We ran RPBE ΔSCF on r2SCAN+rVV10 geometries on a C atom (in C10H14CuO4; bonded to H, 2 C and Cu) of the adsorbed product of the step Cu(acac)2 → Cu(acac)* + acac* on clean Cu(111) (adsorbate coverage of 1.14 per nm²) (remark: not checked against measurements; the product may have lower forms) and found that its core-level C 1s binding-energy shift (relative to C bonded to 4 H in gaseous CH4, after adding the adsorbate-free surface's work function) is -2.13 eV.
When a C atom (in C3NiO3; bonded to O and Ni, and to 3 W of the surface; one of 2 alike) of the adsorbed product of the step Ni(CO)4 → Ni(CO)3* + CO* on clean W(110) (adsorbate coverage of 0.88 per nm²) is calculated with PBEsol ΔSCF on r2SCAN+rVV10 geometries (remark: not checked against measurements; the product may have lower forms), the core-level C 1s binding-energy shift (relative to C bonded to O and Ni in gaseous Ni(CO)4, after adding the adsorbate-free surface's work function) is -4.23 eV.
When a C atom (bonded to 3 H and C; one of 2 alike) of intact adsorbed ZnEt2 on β-Si3N4(10-10) with 4.5 NH2 and 4.5 NH per nm² (coverage 0.76 per nm²) is calculated with r2SCAN ΔSCF on r2SCAN+rVV10 geometries (remark: not checked against measurements), the core-level C 1s binding-energy shift (relative to C bonded to 3 H and C in gaseous ZnEt2) is -1.74 eV, the initial-state part of the C 1s shift (relative to C bonded to 3 H and C in gaseous ZnEt2) is -0.64 eV and the final-state (screening) part of the C 1s shift (relative to C bonded to 3 H and C in gaseous ZnEt2) is -1.10 eV.
We ran r2SCAN ΔSCF on HSE06 geometries on a C atom (bonded to 1 F at 1.42 Å and 3 Si at 1.87 to 1.89 Å; bonded to the added F; 0.9 Å into the 4H-SiC from the interface at the C face (000-1) of 4H-SiC) at a C dangling bond (backed by three Si) with added F (charge 0; 0.2 Å into the 4H-SiC from the interface at the C face (000-1) of 4H-SiC) in a stack of SiO2 on 4H-SiC(0001) and (000-1) (remark: atoms' shifts narrowly missed their lab check; one small model of the interface) and found that its core-level C 1s binding-energy shift (relative to the same atom without the defect) is 1.93 eV.
When a C atom (bonded to 3 H and C; one of 2 alike) of intact adsorbed AlMe2(OiPr) on clean (001) face of HfO2 in the monoclinic phase (adsorbate coverage of 0.95 per nm²) is calculated with r2SCAN ΔSCF on r2SCAN+rVV10 geometries (remark: not checked against measurements; the surface is metastable, as it has a lower form; at best metastable, as a reacted form is lower; a bond of the surface opens), the core-level C 1s binding-energy shift (relative to C bonded to 3 H and C in gaseous AlMe2(OiPr)) is -0.18 eV, the initial-state part of the C 1s shift (relative to C bonded to 3 H and C in gaseous AlMe2(OiPr)) is 0.78 eV and the final-state (screening) part of the C 1s shift (relative to C bonded to 3 H and C in gaseous AlMe2(OiPr)) is -0.96 eV.
We ran r2SCAN ΔSCF on r2SCAN+rVV10 geometries on a C atom (in a molecule with no bond to the surface; bonded to H and 2 N; C-N 1.33 to 1.35 Å) of intact adsorbed 1,2,4-triazole on hydroxylated α-Al2O3(0001) termination with 15.3 μ-OH/nm² (adsorbate coverage of 0.73 per nm²) (remark: not checked against measurements) and found that its core-level C 1s binding-energy shift (relative to C bonded to H and 2 N in gaseous triazole, 1.32 and 1.36 Å from its heavy neighbours) is -1.28 eV, its initial-state part of the C 1s shift (relative to C bonded to H and 2 N in gaseous triazole, 1.32 and 1.36 Å from its heavy neighbours) is -0.35 eV and its final-state (screening) part of the C 1s shift (relative to C bonded to H and 2 N in gaseous triazole, 1.32 and 1.36 Å from its heavy neighbours) is -0.93 eV.
We ran PBEsol ΔSCF on r2SCAN+rVV10 geometries on a C atom (bonded to 2 H and C, and to Ga of the surface) of intact adsorbed C2H4 on pristine GaN(10-10) (adsorbate coverage of 1.01 per nm²) (remark: not checked against measurements) and found that its core-level C 1s binding-energy shift (relative to C bonded to 2 H and C in gaseous C2H4) is -2.29 eV.
We ran RPBE ΔSCF on r2SCAN+rVV10 geometries on a C atom (bonded to 2 H, N and C; C-N 1.47 Å, C-C 1.52 Å; one of 5 alike) of intact adsorbed Hf(NEt2)4 on clean Mo(110) (adsorbate coverage of 0.65 per nm²) (remark: not checked against measurements) and found that its core-level C 1s binding-energy shift (relative to C bonded to 2 H, N and C in gaseous Hf(NEt2)4, a mean over 8 such atoms, after adding the adsorbate-free surface's work function) is -0.51 eV.
We ran r2SCAN ΔSCF on r2SCAN+rVV10 geometries on a C atom (in CH3; bonded to 3 H, and to Al and 2 Ru of the surface) of reacted Pt(MeCp)Me3 (split into C8H12Pt (on Al and Ru), CH3 (on Al and Ru) and H (on Ru)) on pristine RuAl(110) (adsorbate coverage of 1.00 per nm²) (remark: not checked against measurements; other products may be lower) and found that its core-level C 1s binding-energy shift (relative to C bonded to 3 H and Pt in gaseous Pt(MeCp)Me3, after adding the adsorbate-free surface's work function) is -0.38 eV.
We ran HSE06 ΔSCF on r2SCAN+rVV10 geometries on a C atom (in C2H7NSSb; bonded to 3 H and N; one of 2 alike) of the adsorbed product of the step O-Sb(NMe2)2* + H2S → O-Sb(NMe2)(SH)* + HNMe2 (earlier: Sb(NMe2)3 binds at O-H and loses NMe2 as HNMe2) on (101)-oriented α-cristobalite SiO2 with a single-silanol surface concentration of 4.9 × 10¹⁴ cm⁻² (adsorbate coverage of 0.61 per nm²) (remark: not checked against measurements; the product may have lower forms; less sure, as electrons probably drifted into a level that the hole pulls down) and found that its core-level C 1s binding-energy shift (relative to C bonded to 3 H and N in gaseous Sb(NMe2)3) is 0.53 eV.
We ran HSE06 ΔSCF on r2SCAN+rVV10 geometries on a C atom (bonded to O and 2 C) of intact adsorbed hexafluoroacetylacetone (enol) on (111)-oriented bixbyite In2O3 with a bare surface (adsorbate coverage of 0.56 per nm²) (remark: not checked against measurements) and found that its core-level C 1s binding-energy shift (relative to C bonded to O and 2 C in gaseous Hhfac, 1.31, 1.36 and 1.52 Å from its heavy neighbours) is -2.57 eV.
When a C atom (bonded to 3 H and C; one of 2 alike) of intact adsorbed iPrOH on pristine MgO(100) (adsorbate coverage of 0.71 per nm²) is calculated with PBEsol ΔSCF on r2SCAN+rVV10 geometries (remark: not checked against measurements), the core-level C 1s binding-energy shift (relative to C bonded to 3 H and C in gaseous iPrOH, a mean over 2 such atoms) is -0.89 eV.